Computed values

r²SCAN with HSE06's shift predicts that Al25.1Hf11.7Si5O32.6N25.6 glass (remark: a learned potential made the glass) has a calculated Tauc band gap of 4.15 eV and an optical constant n at 633 nm of 2.046.
r²SCAN with HSE06's shift gives Te-Se-Ge glass (27 at.% Se and 19 at.% Ge, balance Te) (remark: a learned potential made the glass) an optical constant n at 1550 nm of 3.611.
a learned potential predicts that amorphous Si38Al32Mg30 oxide has a mass density (ρ) of 2.636 g cm⁻³, a number density of atoms of 78.69 atoms/nm³ and an average cation coordination number of 4.319.
r²SCAN+rVV10 predicts that Se-Sb glass (28 at.% Sb, balance Se) (remark: a learned potential made the glass) has a mass density (ρ) of 5.002 g cm⁻³, a Young's modulus (Y) of 18.3 GPa, an average bond distance of 2.579 Å and a formation energy of -0.0906 eV per atom.
r2SCAN gives Y-Zr-Ta-O glass (cation ratio Y:Zr:Ta = 46:30:24) (remark: a learned potential made the glass) an ε(0) of 20.4.
r²SCAN+rVV10 predicts that Hf-Al-Ta-O glass (cation ratio Hf:Al:Ta = 36:34:30) (remark: a learned potential made the glass) has a mass density (ρ) of 7.404 g cm⁻³, a Young's modulus (Y) of 136 GPa, an average cation coordination number of 5.74, an average bond distance of 1.988 Å and a formation energy of -3.32 eV per atom.
r²SCAN with HSE06's shift gives HZO glass (Zr:Hf = 55:45) (remark: a learned potential made the glass) a calculated Tauc band gap of 5.14 eV and an optical constant n at 633 nm of 2.131.
r²SCAN with HSE06's shift gives Te-Ge-Se glass (32 at.% Ge and 32 at.% Se, balance Te) (remark: a learned potential made the glass; this method failed a lab check: Tauc gap, between like materials) a calculated Tauc band gap of 0.880 eV.
r²SCAN with HSE06's shift predicts that Si-La-Ca-P-O glass (cation ratio Si:La:Ca:P = 69:12:10:9) (remark: a learned potential made the glass) has an optical constant n at 633 nm of 1.590.
r²SCAN with HSE06's shift gives amorphous Sn38In36Ga26 oxide (remark: a learned potential made the glass) an optical constant n at 633 nm of 2.047.
r²SCAN with HSE06's shift predicts that Se-Te-As glass (9 at.% Te and 5 at.% As, balance Se) (remark: a learned potential made the glass; this method failed a lab check: Tauc gap, between like materials) has a calculated Tauc band gap of 1.29 eV.
r2SCAN predicts that Hf20.8Al12.3Y5.4O47.9N13.5 glass (remark: a learned potential made the glass) has an ε(0) of 17.5.
r²SCAN with HSE06's shift gives Sn-Zn-Hf-O glass (cation ratio Sn:Zn:Hf = 38:33:29) (remark: a learned potential made the glass) an optical constant n at 633 nm of 2.039.
r²SCAN with HSE06's shift gives Si-Zr-Al-O glass (cation ratio Si:Zr:Al = 78:12:10) (remark: a learned potential made the glass) a calculated Tauc band gap of 5.86 eV and an optical constant n at 633 nm of 1.546.
r²SCAN with HSE06's shift predicts that Se-Te-Sb glass (35 at.% Te and 5 at.% Sb, balance Se) (remark: a learned potential made the glass) has an optical constant n at 1550 nm of 3.595.
a learned potential gives Si-Mg-Y-O glass (cation ratio Si:Mg:Y = 51:33:16) a mass density (ρ) of 3.055 g cm⁻³, a number density of atoms of 76.88 atoms/nm³ and an average cation coordination number of 4.693.